DFT results

When a lanthanum atom occupying a zirconium lattice site next to a chlorine atom occupying an oxygen lattice site (La_Zr–Cl_O) in monoclinic zirconia (space group P2₁/c, monoclinic) (charge -1, spin 1/2, on the O site with 3 Zr at a mean 2.09 Å, about C1 symmetry, nucleus: Zr with 6 O at 2.05 to 2.30 Å and 1 Cl at 2.49 Å, with the most spin) is calculated with DD-PBE0 on HSE06 geometries (remark: hardly checked against measurements for such a metal; much of the isotropic part may be the PAW potential's error; the isotropic part is numerically unsure by about 3 MHz; the orbital term is left out, and may be large; the isotropic part lacks core polarization), the ⁹¹Zr Fermi contact term A_iso is 67.3 MHz.

When a titanium atom occupying a hafnium lattice site next to an aluminum atom occupying a hafnium lattice site (Ti_Hf–Al_Hf) in HZO (HfZrO₄) (space group Pc, monoclinic) (polar orthorhombic phase, Hf and Zr in alternate (001) planes, charge 0, spin 1/2, about C1 symmetry, nucleus: Zr with 7 O at 2.01 to 2.28 Å, 2.25 Å from the atom with the most spin) is calculated with r2SCAN on HSE06 geometries (remark: a lower, rearranged state exists; the isotropic part is numerically unsure by about 3 MHz; the isotropic part lacks core polarization; in a test radical the isotropic part was over 25% off the all-electron value), the ⁹¹Zr Fermi contact term A_iso is 4.83 MHz.